Calculated properties

Within r²SCAN+rVV10, the reaction Si-H* + BuSH → Si-SBu* + H2 (BuSH = butanethiol) on β-Si₃N₄(0001) (surface groups per nm²: 6.0 Si-H, 6.0 NH) (1.50 nm² supercell) is found to have a final-state (FS) bond length of the new S–Si bond of 2.16 Å.